{"compound": "β′-TaRu", "system": "-1% biaxial strain in the (100) plane", "method": "TM", "density of states within about 0.2 eV of the Fermi energy [states/eV per atom]": 0.982, "mean Fermi velocity ⟨vF⟩ [10⁵ m/s]": 4.806, "energy relative to the unstrained structure [meV/atom]": 4.016, "avg. in-plane stress (+ = tension) [GPa]": -3.911}
{"compound": "NiAs-type IrSn", "system": "+1.5% biaxial strain in the (11-20) plane", "method": "LDA (VWN)", "density of states within about 0.2 eV of the Fermi energy [states/eV per atom]": 0.396, "mean Fermi velocity ⟨vF⟩ [10⁵ m/s]": 7.683}